DFT results

According to LDA, monoclinic Ti2SiGe [C2/m] (+5.4% shear deformation between [001] and [010]) has a density of states within about 0.2 eV of the Fermi level of 0.592 states/eV per atom, an energy relative to the unstrained cell of 6.313 meV/atom and a shear stress of 2.867 GPa. At the PBEsol level, Cu shows a density of states within about 0.2 eV of the Fermi level of 0.297 states/eV per atom and a mean Fermi velocity of 10.95 10⁵ m/s. At the LDA level, orthorhombic AlGa3N2As2 [Cmm2] (biaxially strained by -1% in the (001) plane) shows a density of states within about 0.2 eV of the Fermi level of 0.150 states/eV per atom. According to r2SCAN, fluorite-type PtSn2 [Fm-3m] (-2.4% biaxial strain in the (001) plane) has a density of states within about 0.2 eV of the Fermi level of 0.298 states/eV per atom and a mean Fermi velocity of 9.460 10⁵ m/s. According to r²SCAN+SOC, tetragonal NbW7 [P-4m2] has a density of states within about 0.2 eV of the Fermi level of 0.376 states/eV per atom. According to LDA, monoclinic AlBP2 [C2/m] has a density of states within about 0.2 eV of the Fermi level of 0.241 states/eV per atom. At the r2SCAN level, cubic SnAlNiMn [F-43m] shows a density of states within about 0.2 eV of the Fermi level of 0.431 states/eV per atom, a mean Fermi velocity of 4.868 10⁵ m/s, a spin polarisation near the Fermi level of 11.58 % and a largest spin moment on one atom of 3.754 μB. At the WC level, trigonal NbHfCN [P3m1] shows a density of states within about 0.2 eV of the Fermi level of 0.673 states/eV per atom and a mean Fermi velocity of 2.947 10⁵ m/s. According to LDA, monoclinic SnTiS2Se2 [Pm] has a density of states within about 0.2 eV of the Fermi level of 0.246 states/eV per atom. At the PBE level, MnCoPdNi [Pmm2] shows a density of states within about 0.2 eV of the Fermi level of 0.741 states/eV per atom, a mean Fermi velocity of 3.014 10⁵ m/s, a spin polarisation near the Fermi level of -55.74 % and a largest spin moment on one atom of 3.382 μB. At the r2SCAN level, HfPtSe4 [P-3m1] shows a density of states within about 0.2 eV of the Fermi level of 0.074 states/eV per atom. According to r²SCAN+SOC, WMoPt2 [Pmm2] has a density of states within about 0.2 eV of the Fermi level of 0.626 states/eV per atom and a mean Fermi velocity of 3.917 10⁵ m/s. At the PBEsol level, orthorhombic Nb3CN2 [Immm] shows a density of states within about 0.2 eV of the Fermi level of 0.429 states/eV per atom. At the r2SCAN level, hexagonal CuTa [P-6m2] shows a density of states within about 0.2 eV of the Fermi level of 0.582 states/eV per atom and a mean Fermi velocity of 5.114 10⁵ m/s. At the PBEsol level, orthorhombic NiTiSi2 [Pmn2_1] shows a density of states within about 0.2 eV of the Fermi level of 0.381 states/eV per atom. At the r2SCAN level, cubic HgLi3 [Fm-3m] (biaxially strained by +1.6% in the (110) plane) shows a density of states within about 0.2 eV of the Fermi level of 0.390 states/eV per atom and a mean Fermi velocity of 8.425 10⁵ m/s.